InZn [Pmmn] (keeping the InSn lattice) was studied in SG4, where its N(E) within ~0.2 eV of EF equals 0.442 states/eV per atom and its average band velocity magnitude at EF equals 10.92 10⁵ m/s.
MgRhSi [P-62m] (on the lattice of MgRhGa) was studied in HSE06, where its N(E) within ~0.2 eV of EF equals 0.321 states/eV per atom.
Within PBEsol, HfZr3Ge2N2 [P3m1] (on the lattice of HfZr3Sn2N2) is found to have a N(E) within ~0.2 eV of EF of 0.415 states/eV per atom.
Within rMS-RPBEl, NbRhPtAg [I-4m2] is found to have a N(E) within ~0.2 eV of EF of 0.410 states/eV per atom and an average band velocity magnitude at EF of 5.755 10⁵ m/s.
Within rSCAN, Ti5Ir [P4/mmm] is found to have a N(E) within ~0.2 eV of EF of 1.143 states/eV per atom.
TaRuAl [Imma] was studied in PBEsol, where its N(E) within ~0.2 eV of EF equals 1.079 states/eV per atom, its Hill shear modulus equals 86.25 GPa, its modulus of elasticity (Hill average) equals 229.3 GPa, its VRH Poisson's ratio equals 0.329, its longitudinal sound velocity vl (polycrystalline) equals 5.452 km s⁻¹ and its polycrystalline transverse sound velocity equals 2.751 km s⁻¹.
Within r2SCAN, CuSnSb2 [Cmmm] is found to have a N(E) within ~0.2 eV of EF of 0.483 states/eV per atom.
TaCo3 [I4/mmm] was studied in BEEF-vdW, where its N(E) within ~0.2 eV of EF equals 1.088 states/eV per atom, its average band velocity magnitude at EF equals 2.525 10⁵ m/s, its spin polarisation near the Fermi level equals -55.41 % and its highest spin moment of any atom equals 1.041 μB.
Ag4SrAs2 [R-3m] was studied in r2SCAN+SOC, where its N(E) within ~0.2 eV of EF equals 0.081 states/eV per atom.
CaAuCd3 [I4mm] was studied in PBEsol, where its N(E) within ~0.2 eV of EF equals 0.492 states/eV per atom.
Within r2SCAN, Ba3Sr [Cmmm] is found to have a N(E) within ~0.2 eV of EF of 1.233 states/eV per atom, an intraband plasma frequency ωp (isotropic average) of 2.417 eV and a product of resistivity and electron mean free path, averaged over directions of 31.16 10⁻¹⁶ Ω m².
InGe2Te3 [P-3m1] (keeping the InSn2Te3 lattice) was studied in mBEEF, where its N(E) within ~0.2 eV of EF equals 0.441 states/eV per atom.
In2Al2NAs3 [Amm2] was studied in r2SCAN, where its N(E) within ~0.2 eV of EF equals 0.096 states/eV per atom.
LaNi2P2 [I4/mmm] (biaxially strained by +2% in the (001) plane) was studied in HSEsol+SOC, where its N(E) within ~0.2 eV of EF equals 0.293 states/eV per atom.
LaLuP2 [R-3m] was studied in HSE12s, where its N(E) within ~0.2 eV of EF equals 0.050 states/eV per atom.
AuCd5 [P-62m] was studied in r2SCAN, where its N(E) within ~0.2 eV of EF equals 0.194 states/eV per atom, its intraband plasma frequency ωp (isotropic average) equals 7.131 eV, its Drude ħω_p (ab-plane component) equals 6.755 eV, its free-carrier plasma energy in the c direction equals 7.830 eV, its product of resistivity and electron mean free path, averaged over directions equals 14.06 10⁻¹⁶ Ω m² and its basal-plane ρλ equals 15.06 10⁻¹⁶ Ω m².